monoclinic molybdenum diphosphide [C2/m] (+2.4% axial strain in the [001] direction) was studied in DFT-r2SCAN, where its maximum distance from Mo to its first-shell neighbors equals 3.153 Å and its average transverse strain equals -0.597 %.